## BiSb$_2$S$_3$ [#164], wavelength: 1550, thickness: 10
r²SCAN results
flat-surface absorptance averaged over the solar spectrum: 54 %
visible light transmittance of a film 10 nm thick: 21 %
width of the photon-energy range with indefinite permittivity: 0.00 eV
reflectance difference between polarizations at 1550 nm: 1 points

## SrFeSbO$_5$ [#55]
r²SCAN results
remark: without LO-TO splitting
highest Γ-point phonon frequency: 701 1/cm

## (310)-oriented CdBe$_2$Se$_3$ surface [#36]
r2SCAN+rVV10 results
surface energy per unit area: 0.56 J m-2

## Ca2HfO4 [C2/m]
r²SCAN results
magnetic moment: 0.00 μB per atom